Relaxed structures from a DFT study of these cases:
- a Si vacancy with added 3 H near the interface of pseudomorphic Si0.75Ge0.25 on Si(001)
- a Si vacancy near the interface of pseudomorphic Si0.75Ge0.25 on Si(001)

They can include metastable forms and reference structures, such as a clean host or a free molecule. Learned potentials proposed many of the starting structures, and made any amorphous part.

A periodic cell (Ge30H3Si209, charge -1), relaxed in r2SCAN:
242
Lattice="12.174 0 0 0 12.174 0 0 0 32.9198" pbc="T T T"
Si 7.914 0.601 0.692
Si 11.562 1.856 0.698
Si 3.036 3.034 0.714
Si 6.679 4.289 0.694
Ge 10.342 5.478 0.717
Si 1.828 6.687 0.712
Si 5.469 7.928 0.712
Ge 9.12 9.137 0.717
Ge 0.627 10.311 0.694
Si 4.268 11.567 0.718
Ge 0.012 0.027 2.091
Si 3.658 1.218 2.084
Ge 7.308 2.446 2.086
Si 10.966 3.636 2.109
Si 2.405 4.853 2.065
Si 6.104 6.111 2.06
Si 9.749 7.312 2.122
Si 1.229 8.482 2.111
Si 4.856 9.742 2.092
Si 8.473 10.98 2.091
Ge 4.247 5.499 3.441
Si 7.91 6.713 3.441
Si 1.862 0.612 3.47
Si 5.468 1.8 3.464
Si 9.16 3.033 3.48
Si 0.601 4.277 3.462
Si 11.579 7.897 3.479
Si 3.039 9.138 3.469
Si 6.67 10.356 3.465
Ge 10.306 11.571 3.499
Si 6.087 0.006 4.842
Si 3.611 7.321 4.843
Si 7.295 8.52 4.794
Si 10.972 9.713 4.832
Si 2.464 10.976 4.827
Si 9.719 1.247 4.895
Ge 1.208 2.437 4.87
Ge 4.868 3.629 4.878
Ge 8.531 4.881 4.856
Si 0.003 6.08 4.858
Si 7.887 0.643 6.225
Si 1.821 6.686 6.227
Ge 5.479 7.887 6.206
Ge 9.134 9.084 6.205
Ge 0.618 10.369 6.225
Si 4.26 11.617 6.203
Si 11.533 1.829 6.271
Si 3.029 3.052 6.284
Si 6.705 4.256 6.264
Si 10.381 5.468 6.253
Si 12.17 0.03 7.642
Si 3.654 1.227 7.62
Si 7.302 2.442 7.621
Si 10.958 3.654 7.639
Si 2.427 4.88 7.624
Si 6.08 6.057 7.625
Si 9.722 7.252 7.62
Si 1.207 8.501 7.586
Ge 4.879 9.787 7.601
Ge 8.537 10.979 7.615
Si 1.83 0.634 8.988
Si 5.475 1.856 8.979
Si 9.126 3.033 8.995
Si 0.612 4.269 9.002
Si 4.261 5.45 8.986
Si 7.904 6.652 8.976
Ge 11.554 7.918 9.005
Ge 3.004 9.146 9.002
Si 6.708 10.356 8.999
Si 10.374 11.578 9.024
Ge 6.113 0.027 10.373
Si 9.73 1.216 10.367
Si 1.25 2.456 10.36
Si 4.867 3.651 10.377
Si 8.489 4.846 10.353
Si 0.024 6.079 10.386
Ge 3.657 7.271 10.408
Ge 7.313 8.507 10.376
Si 10.95 9.764 10.412
Si 2.373 10.991 10.371
Ge 11.588 1.801 11.746
Si 6.69 4.256 11.747
Ge 10.32 5.509 11.737
Si 7.947 0.626 11.781
Si 3.045 3.064 11.753
Si 1.807 6.677 11.793
Si 5.497 7.877 11.791
Si 9.135 9.162 11.779
Si 0.605 10.347 11.769
Ge 4.214 11.586 11.756
Si 3.615 1.253 13.139
Si 7.317 2.449 13.119
Si 6.099 6.062 13.148
Si 9.697 7.338 13.14
Si 1.236 8.528 13.124
Ge 10.954 3.66 13.179
Si 2.445 4.867 13.15
Ge 4.87 9.719 13.171
Si 8.527 10.974 13.153
Si 0.007 12.14 13.163
Si 1.831 0.594 14.505
Ge 5.477 1.833 14.527
Si 9.086 3.061 14.528
Si 0.644 4.261 14.528
Si 4.271 5.477 14.515
Si 7.903 6.703 14.524
Ge 11.552 7.949 14.509
Si 3.018 9.111 14.548
Si 6.716 10.368 14.536
Si 10.352 11.557 14.521
Ge 9.719 1.222 15.916
Ge 1.222 2.42 15.925
Si 4.868 3.683 15.92
Si 8.501 4.873 15.891
Ge 0.012 6.078 15.929
Si 3.667 7.29 15.89
Si 7.295 8.537 15.881
Si 10.947 9.771 15.926
Si 2.442 10.968 15.879
Si 6.091 12.158 15.926
Si 0.625 10.396 17.248
Si 7.886 0.593 17.316
Si 11.554 1.822 17.329
Si 3.072 3.053 17.302
Si 6.691 4.275 17.28
Si 10.309 5.446 17.271
Si 1.878 6.694 17.285
Si 5.481 7.922 17.264
Si 9.098 9.153 17.252
Si 4.257 11.559 17.271
Si 3.66 1.212 18.648
Si 7.296 2.445 18.647
Si 6.057 6.091 18.645
Si 9.602 7.273 18.552
Si 1.352 8.589 18.553
Si 4.901 9.749 18.644
Si 10.934 3.654 18.665
Si 2.431 4.866 18.664
Si 8.55 10.96 18.672
Si 12.159 12.164 18.675
H 10.694 7.723 19.437
H 0.203 8.314 19.441
Si 1.834 0.59 20.009
Si 5.479 1.825 20.014
Si 9.113 3.049 20.025
Si 0.606 4.233 20.015
Si 4.25 5.476 20.018
Si 7.863 6.705 20.012
Si 3.09 9.152 20.011
Si 6.717 10.352 20.011
Si 10.37 11.513 20.074
H 11.815 7.182 20.729
Si 11.002 9.595 21.266
Si 9.736 1.209 21.354
Si 1.218 2.41 21.369
Si 4.869 3.65 21.376
Si 8.516 4.884 21.368
Si 3.654 7.307 21.375
Si 7.324 8.54 21.39
Si 2.417 10.945 21.386
Si 6.09 12.173 21.374
Si 0.04 5.972 21.478
Si 7.921 0.6 22.733
Si 11.558 1.811 22.731
Si 3.04 3.041 22.733
Si 6.697 4.263 22.735
Si 5.486 7.922 22.731
Si 9.192 9.171 22.696
Si 0.536 10.341 22.691
Si 4.253 11.565 22.728
Si 10.332 5.455 22.769
Si 1.853 6.688 22.771
Si 3.65 1.216 24.095
Si 7.306 2.428 24.09
Si 10.946 3.628 24.109
Si 2.455 4.862 24.115
Si 6.089 6.092 24.094
Si 9.736 7.328 24.075
Si 1.205 8.545 24.076
Si 4.867 9.744 24.096
Si 8.515 10.938 24.093
Si 0.013 12.16 24.087
Si 7.923 6.703 25.445
Si 11.564 7.914 25.443
Si 3.031 9.138 25.443
Si 10.347 11.565 25.442
Si 1.819 0.621 25.457
Si 5.478 1.826 25.452
Si 9.124 3.028 25.467
Si 0.607 4.261 25.456
Si 4.275 5.476 25.467
Si 6.689 10.357 25.459
Si 6.075 0.001 26.82
Si 9.737 1.204 26.822
Si 1.222 2.443 26.823
Si 4.878 3.649 26.821
Si 8.52 4.87 26.809
Si 12.171 6.092 26.81
Si 3.648 7.313 26.806
Si 7.302 8.524 26.809
Si 10.955 9.741 26.806
Si 2.433 10.965 26.811
Si 7.906 0.604 28.178
Si 11.565 1.83 28.177
Si 3.047 3.053 28.181
Si 6.699 4.259 28.179
Si 10.345 5.475 28.171
Si 1.826 6.701 28.169
Si 5.476 7.914 28.166
Si 9.129 9.133 28.17
Si 0.607 10.351 28.167
Si 4.25 11.572 28.18
Si 0.003 0.002 29.532
Si 3.647 1.225 29.543
Si 7.301 2.431 29.54
Si 10.955 3.655 29.541
Si 2.438 4.88 29.535
Si 6.077 6.087 29.531
Si 9.732 7.302 29.527
Si 1.219 8.528 29.53
Si 4.87 9.739 29.527
Si 8.518 10.956 29.537
Si 1.823 0.612 30.901
Si 5.473 1.829 30.907
Si 9.126 3.041 30.899
Si 0.615 4.267 30.894
Si 4.257 5.485 30.905
Si 7.902 6.699 30.886
Si 11.562 7.91 30.879
Si 3.051 9.128 30.892
Si 6.689 10.349 30.894
Si 10.35 11.574 30.889
Si 8.494 4.869 32.242
Si 0.017 6.1 32.248
Si 7.274 8.516 32.247
Si 10.952 9.737 32.224
Si 2.471 10.962 32.244
Si 9.742 1.219 32.264
Si 1.216 2.441 32.26
Si 4.856 3.656 32.268
Si 3.649 7.309 32.272
Si 6.085 12.172 32.263

A periodic cell (Ge30H3Si209, charge +1), relaxed in r2SCAN:
242
Lattice="12.174 0 0 0 12.174 0 0 0 32.9198" pbc="T T T"
Si 7.917 0.6 0.696
Si 11.566 1.854 0.7
Si 3.039 3.034 0.717
Si 6.682 4.288 0.697
Ge 10.345 5.477 0.721
Si 1.831 6.686 0.715
Si 5.472 7.928 0.714
Ge 9.124 9.136 0.721
Ge 0.631 10.31 0.697
Si 4.271 11.566 0.721
Ge 0.012 0.025 2.092
Si 3.658 1.216 2.085
Ge 7.308 2.443 2.088
Si 10.966 3.633 2.11
Si 2.405 4.851 2.066
Si 6.104 6.109 2.061
Si 9.749 7.309 2.124
Si 1.229 8.48 2.112
Si 4.856 9.739 2.093
Si 8.472 10.978 2.093
Ge 4.246 5.496 3.441
Si 7.909 6.709 3.441
Si 1.861 0.609 3.47
Si 5.467 1.797 3.464
Si 9.159 3.029 3.479
Si 0.6 4.275 3.462
Si 11.578 7.894 3.479
Si 3.038 9.135 3.468
Si 6.669 10.352 3.465
Ge 10.305 11.568 3.499
Si 6.084 0.001 4.84
Si 3.606 7.316 4.841
Si 7.29 8.514 4.793
Si 10.968 9.708 4.83
Si 2.46 10.972 4.825
Si 9.715 1.242 4.893
Ge 1.204 2.433 4.868
Ge 4.863 3.625 4.876
Ge 8.526 4.876 4.855
Si 12.172 6.075 4.857
Si 7.881 0.638 6.222
Si 1.815 6.68 6.223
Ge 5.473 7.879 6.203
Ge 9.129 9.078 6.202
Ge 0.613 10.365 6.221
Si 4.255 11.612 6.199
Si 11.527 1.824 6.267
Si 3.023 3.047 6.28
Si 6.7 4.25 6.261
Si 10.374 5.463 6.251
Si 12.162 0.025 7.636
Si 3.646 1.221 7.614
Si 7.294 2.435 7.617
Si 10.948 3.647 7.636
Si 2.419 4.873 7.619
Si 6.07 6.048 7.622
Si 9.712 7.246 7.616
Si 1.199 8.495 7.579
Ge 4.872 9.78 7.592
Ge 8.529 10.971 7.61
Si 1.821 0.627 8.98
Si 5.464 1.85 8.974
Si 9.115 3.026 8.992
Si 0.603 4.263 8.995
Si 4.249 5.439 8.983
Si 7.893 6.644 8.971
Ge 11.544 7.912 8.997
Ge 2.996 9.141 8.99
Si 6.697 10.348 8.992
Si 10.365 11.571 9.016
Si 8.473 4.838 10.349
Ge 6.101 0.017 10.363
Si 9.719 1.206 10.36
Si 1.24 2.448 10.35
Si 4.852 3.637 10.375
Si 0.012 6.072 10.376
Ge 3.645 7.265 10.394
Ge 7.3 8.499 10.368
Si 10.938 9.757 10.402
Si 2.361 10.982 10.359
Ge 11.578 1.793 11.733
Si 6.672 4.248 11.743
Ge 10.307 5.502 11.724
Ge 4.198 11.578 11.745
Si 7.932 0.616 11.77
Si 3.03 3.046 11.752
Si 1.798 6.668 11.779
Si 5.48 7.868 11.782
Si 9.121 9.155 11.769
Si 0.592 10.34 11.757
Si 3.597 1.23 13.143
Si 7.301 2.436 13.106
Si 2.434 4.858 13.134
Si 6.079 6.059 13.144
Si 9.678 7.329 13.125
Si 1.221 8.519 13.107
Si 8.508 10.965 13.141
Si 12.166 12.131 13.149
Ge 10.94 3.651 13.162
Ge 4.854 9.713 13.157
Si 1.802 0.572 14.512
Ge 5.46 1.824 14.516
Si 9.073 3.047 14.507
Si 0.637 4.247 14.502
Si 4.248 5.462 14.514
Si 7.886 6.695 14.513
Ge 11.538 7.939 14.488
Si 2.994 9.099 14.541
Si 6.694 10.362 14.526
Si 10.334 11.557 14.502
Ge 9.704 1.215 15.902
Ge 1.216 2.417 15.912
Si 4.862 3.673 15.912
Si 8.485 4.856 15.865
Ge 12.162 6.06 15.895
Si 3.654 7.294 15.887
Si 7.269 8.529 15.864
Si 10.911 9.759 15.89
Si 2.428 10.934 15.894
Si 6.07 12.15 15.915
Si 10.295 5.419 17.238
Si 9.073 9.15 17.228
Si 7.865 0.596 17.299
Si 11.544 1.831 17.303
Si 3.07 3.044 17.288
Si 6.688 4.269 17.267
Si 1.836 6.646 17.292
Si 5.465 7.908 17.265
Si 0.544 10.38 17.271
Si 4.235 11.555 17.275
Si 9.652 7.276 18.495
Si 1.469 8.61 18.458
Si 3.659 1.214 18.646
Si 7.293 2.445 18.641
Si 6.097 6.093 18.637
Si 4.862 9.734 18.628
Si 8.498 10.951 18.645
Si 12.159 0.02 18.669
Si 10.944 3.654 18.657
Si 2.458 4.844 18.673
H 10.897 7.679 19.191
Si 1.837 0.597 20.009
Si 5.481 1.827 20.012
Si 9.114 3.065 20.01
Si 0.628 4.205 20.011
Si 4.286 5.473 20.014
Si 7.925 6.716 20
Si 6.68 10.349 20.02
Si 10.311 11.622 20.015
Si 3.048 9.127 20.073
H 12.053 7.112 20.517
H 11.429 8.829 20.533
Si 6.093 0.008 21.377
Si 9.725 1.26 21.38
Si 1.236 2.404 21.382
Si 4.885 3.65 21.38
Si 8.533 4.894 21.363
Si 0.104 5.975 21.44
Si 3.678 7.278 21.393
Si 7.32 8.533 21.37
Si 10.956 9.893 21.445
Si 2.441 10.975 21.396
Si 7.917 0.615 22.742
Si 11.57 1.833 22.739
Si 3.058 3.046 22.74
Si 6.713 4.271 22.735
Si 10.362 5.491 22.728
Si 5.502 7.918 22.741
Si 9.139 9.144 22.742
Si 4.276 11.574 22.745
Si 1.876 6.679 22.788
Si 0.631 10.391 22.785
Si 0.015 0.034 24.134
Si 3.664 1.225 24.106
Si 7.316 2.444 24.099
Si 10.969 3.664 24.097
Si 2.471 4.856 24.133
Si 6.103 6.089 24.101
Si 9.761 7.315 24.092
Si 1.227 8.527 24.106
Si 4.882 9.743 24.099
Si 8.529 10.967 24.106
Si 1.843 0.633 25.479
Si 5.492 1.834 25.462
Si 9.144 3.048 25.458
Si 0.62 4.268 25.467
Si 4.291 5.477 25.479
Si 7.932 6.7 25.454
Si 11.576 7.92 25.465
Si 3.055 9.138 25.461
Si 6.704 10.354 25.464
Si 10.355 11.574 25.47
Si 6.094 0.006 26.822
Si 9.747 1.226 26.828
Si 1.229 2.452 26.837
Si 4.889 3.652 26.833
Si 8.533 4.872 26.819
Si 0.009 6.093 26.825
Si 3.664 7.31 26.82
Si 7.318 8.524 26.817
Si 10.965 9.746 26.825
Si 2.446 10.966 26.822
Si 7.918 0.614 28.183
Si 11.575 1.835 28.189
Si 3.058 3.056 28.19
Si 6.71 4.261 28.188
Si 10.355 5.479 28.181
Si 1.837 6.704 28.18
Si 5.49 7.915 28.175
Si 9.138 9.136 28.182
Si 0.62 10.354 28.18
Si 4.268 11.573 28.184
Si 0.011 0.004 29.541
Si 3.659 1.225 29.547
Si 7.309 2.434 29.549
Si 2.445 4.881 29.544
Si 6.087 6.088 29.539
Si 9.74 7.304 29.537
Si 1.228 8.529 29.54
Si 4.881 9.74 29.533
Si 8.527 10.963 29.543
Si 10.962 3.658 29.551
Si 1.833 0.612 30.904
Si 5.48 1.831 30.913
Si 9.132 3.042 30.906
Si 0.621 4.269 30.902
Si 4.264 5.486 30.91
Si 7.909 6.7 30.894
Si 11.569 7.911 30.887
Si 3.06 9.129 30.897
Si 6.697 10.353 30.898
Si 10.357 11.575 30.896
Si 8.498 4.869 32.248
Si 10.956 9.736 32.23
Si 2.476 10.962 32.249
Si 6.089 -0.001 32.267
Si 9.746 1.219 32.27
Si 1.222 2.439 32.263
Si 4.86 3.656 32.273
Si 0.021 6.1 32.255
Si 3.654 7.308 32.276
Si 7.279 8.518 32.251

A periodic cell (Ge30H3Si209, net moment 1 μB), relaxed in r2SCAN:
242
Lattice="12.174 0 0 0 12.174 0 0 0 32.9198" pbc="T T T"
Si 7.915 0.597 0.694
Si 11.565 1.851 0.7
Si 3.038 3.03 0.716
Si 6.681 4.284 0.696
Ge 10.344 5.473 0.72
Si 1.829 6.682 0.714
Si 5.47 7.923 0.713
Ge 9.122 9.133 0.72
Ge 0.628 10.306 0.697
Si 4.269 11.562 0.721
Ge 0.013 0.023 2.093
Si 3.659 1.214 2.085
Ge 7.31 2.442 2.087
Si 10.969 3.632 2.11
Si 2.407 4.848 2.066
Si 6.106 6.106 2.061
Si 9.751 7.307 2.123
Si 1.23 8.478 2.112
Si 4.857 9.737 2.092
Si 8.474 10.977 2.092
Ge 4.248 5.497 3.442
Si 7.911 6.711 3.441
Si 1.863 0.61 3.471
Si 5.469 1.798 3.464
Si 9.162 3.031 3.479
Si 0.603 4.275 3.463
Si 11.58 7.895 3.479
Si 3.039 9.136 3.469
Si 6.671 10.354 3.465
Ge 10.307 11.569 3.5
Si 6.088 0.004 4.842
Si 3.612 7.32 4.843
Si 7.296 8.518 4.793
Si 10.973 9.711 4.831
Si 2.465 10.974 4.827
Si 9.719 1.245 4.894
Ge 1.209 2.435 4.87
Ge 4.869 3.627 4.878
Ge 8.532 4.88 4.855
Si 0.004 6.079 4.857
Si 7.887 0.644 6.223
Si 1.821 6.686 6.225
Ge 5.479 7.888 6.204
Ge 9.134 9.084 6.204
Ge 0.618 10.37 6.224
Si 4.26 11.617 6.202
Si 11.533 1.829 6.269
Si 3.029 3.052 6.283
Si 6.706 4.256 6.262
Si 10.381 5.469 6.251
Si 12.17 0.032 7.64
Si 3.654 1.228 7.618
Si 7.302 2.444 7.619
Si 10.957 3.655 7.636
Si 2.427 4.881 7.622
Si 6.08 6.059 7.622
Si 9.722 7.254 7.618
Si 1.207 8.502 7.582
Ge 4.88 9.789 7.598
Ge 8.537 10.98 7.613
Si 1.829 0.637 8.985
Si 5.474 1.86 8.976
Si 9.124 3.037 8.993
Si 0.611 4.273 8.998
Si 4.26 5.453 8.982
Si 7.904 6.655 8.972
Ge 11.553 7.921 9
Ge 3.003 9.149 8.997
Si 6.708 10.36 8.997
Si 10.373 11.581 9.021
Ge 6.114 0.032 10.37
Si 9.729 1.22 10.364
Si 1.249 2.46 10.355
Si 4.865 3.655 10.373
Si 8.486 4.85 10.35
Si 0.023 6.082 10.381
Ge 3.656 7.274 10.402
Ge 7.313 8.51 10.371
Si 10.95 9.768 10.406
Si 2.372 10.994 10.365
Ge 11.586 1.808 11.741
Si 3.043 3.071 11.748
Si 6.686 4.262 11.744
Ge 10.319 5.515 11.73
Ge 4.213 11.591 11.748
Si 7.947 0.635 11.779
Si 1.806 6.682 11.786
Si 5.496 7.881 11.784
Si 9.134 9.167 11.773
Si 0.604 10.352 11.763
Si 3.614 1.259 13.129
Si 7.317 2.46 13.119
Si 2.442 4.875 13.145
Si 6.093 6.068 13.145
Si 9.694 7.343 13.133
Si 1.236 8.534 13.117
Si 8.526 10.98 13.145
Ge 10.954 3.668 13.173
Ge 4.868 9.724 13.16
Si 0.007 12.146 13.155
Si 1.831 0.602 14.494
Ge 5.472 1.841 14.518
Si 9.088 3.076 14.528
Si 0.642 4.272 14.522
Si 4.264 5.485 14.515
Si 7.901 6.707 14.515
Ge 11.55 7.955 14.499
Si 3.018 9.117 14.538
Si 6.712 10.375 14.525
Si 10.351 11.565 14.512
Ge 9.718 1.23 15.906
Ge 1.226 2.429 15.913
Si 4.864 3.688 15.914
Si 8.503 4.89 15.895
Ge 0.01 6.089 15.925
Si 3.657 7.301 15.891
Si 7.287 8.539 15.865
Si 10.945 9.778 15.913
Si 2.446 10.976 15.864
Si 6.085 12.164 15.912
Si 9.091 9.155 17.23
Si 0.627 10.405 17.227
Si 7.879 0.606 17.297
Si 11.554 1.843 17.312
Si 3.068 3.063 17.297
Si 6.688 4.278 17.271
Si 10.313 5.468 17.28
Si 1.865 6.708 17.292
Si 5.48 7.923 17.255
Si 4.256 11.566 17.262
Si 0.01 0.01 18.644
Si 3.662 1.22 18.638
Si 7.291 2.447 18.639
Si 6.047 6.088 18.635
Si 9.586 7.297 18.56
Si 1.349 8.617 18.557
Si 4.902 9.752 18.63
Si 8.521 10.957 18.64
Si 10.935 3.665 18.662
Si 2.425 4.876 18.662
H 0.203 8.339 19.448
H 10.665 7.76 19.457
Si 1.837 0.611 20.004
Si 5.479 1.826 20.009
Si 9.113 3.043 20.012
Si 0.599 4.257 20.014
Si 4.246 5.474 20.015
Si 7.853 6.686 20.005
Si 3.101 9.153 20.006
Si 6.71 10.352 20.006
Si 10.355 11.56 19.991
H 11.806 7.2 20.759
Si 6.091 -0.001 21.369
Si 9.736 1.212 21.361
Si 1.219 2.429 21.369
Si 4.868 3.649 21.373
Si 8.513 4.871 21.369
Si 3.651 7.304 21.371
Si 7.294 8.52 21.369
Si 10.928 9.82 21.434
Si 2.449 10.96 21.366
Si 0.033 5.985 21.501
Si 7.919 0.593 22.73
Si 11.566 1.807 22.727
Si 3.045 3.037 22.735
Si 6.696 4.253 22.735
Si 5.476 7.909 22.737
Si 9.126 9.11 22.733
Si 0.626 10.334 22.728
Si 4.267 11.564 22.735
Si 10.327 5.433 22.774
Si 1.864 6.674 22.778
Si 3.655 1.212 24.096
Si 7.308 2.421 24.092
Si 10.948 3.613 24.117
Si 2.461 4.85 24.123
Si 6.09 6.08 24.096
Si 9.741 7.289 24.102
Si 1.221 8.512 24.102
Si 4.868 9.735 24.096
Si 8.517 10.941 24.098
Si 0.009 12.162 24.094
Si 1.829 0.608 25.459
Si 5.482 1.817 25.455
Si 9.124 3.016 25.471
Si 0.61 4.25 25.459
Si 4.279 5.465 25.474
Si 7.914 6.686 25.46
Si 11.566 7.904 25.458
Si 3.045 9.129 25.459
Si 6.691 10.34 25.461
Si 10.351 11.55 25.45
Si 9.739 1.195 26.826
Si 1.221 2.43 26.824
Si 4.882 3.638 26.826
Si 8.521 4.855 26.819
Si 0.001 6.077 26.818
Si 3.655 7.299 26.815
Si 7.305 8.513 26.818
Si 10.958 9.73 26.818
Si 2.437 10.955 26.819
Si 6.083 12.166 26.82
Si 7.909 0.594 28.183
Si 11.568 1.819 28.181
Si 3.05 3.039 28.181
Si 6.7 4.248 28.187
Si 10.347 5.466 28.177
Si 1.829 6.691 28.175
Si 5.479 7.904 28.175
Si 9.131 9.124 28.178
Si 0.611 10.342 28.175
Si 4.258 11.562 28.183
Si 3.653 1.215 29.545
Si 7.305 2.421 29.546
Si 10.958 3.645 29.545
Si 2.44 4.868 29.536
Si 6.081 6.077 29.538
Si 9.735 7.293 29.532
Si 1.222 8.518 29.535
Si 4.873 9.73 29.532
Si 8.521 10.948 29.544
Si 0.006 12.167 29.538
Si 1.828 0.604 30.903
Si 5.476 1.822 30.911
Si 9.128 3.033 30.902
Si 0.617 4.259 30.897
Si 4.258 5.476 30.907
Si 7.904 6.691 30.892
Si 11.564 7.903 30.884
Si 3.053 9.12 30.896
Si 6.691 10.342 30.899
Si 10.352 11.567 30.894
Si 8.497 4.862 32.245
Si 10.954 9.73 32.228
Si 2.473 10.955 32.248
Si 9.745 1.212 32.268
Si 1.22 2.433 32.261
Si 4.858 3.649 32.271
Si 0.019 6.092 32.251
Si 3.65 7.3 32.273
Si 7.276 8.509 32.251
Si 6.087 12.166 32.267
